a free-standing (001) film of 8 cation layers cut from tetragonal (P42/nmc) HfO2, indexed on a 3.6 × 3.6 × 5.2 Å cell, with 2 H2O taken up on each face per 25 Å² cell / r2SCAN+rVV10 (remark: the same calculation in HSE06 missed its lab check; it may have no barrier to the lower form; sensitive to the arrangement of H; only metastable; the k-mesh can miss a band edge) / ionisation potential from the bulk valence band maximum averaged over the two faces 6.76 eV
polar o-phase (Pca21) Hf0.5Zr0.5O2 (001) film with 7 layers of metal ions and vacuum on both sides, polar axis c, Hf and Zr in alternate planes, bare, faces named by its polarization as cut / HSE06 on r2SCAN+rVV10 geometries (remark: not checked against measurements; the film left that phase as it relaxed, and what it became depends on the search; the k-mesh can miss a band edge) / ionization potential E_vac − E_VBM at the positively polarized surface 8.17 eV / ionization energy of the negative polar surface 8.06 eV / P+ surface electron affinity 2.95 eV / electron affinity of the negative polar surface 2.84 eV / calculated band gap (counting any surface states) 5.2 eV
a free-standing (111) film of 5 cation layers cut from monoclinic (P21/c) ZrO2, at -3% biaxial strain, bare / r2SCAN+rVV10 (remark: the same calculation in HSE06 missed its lab check; the k-mesh can miss a band edge) / ionisation potential from the bulk valence band maximum averaged over the two faces 7.55 eV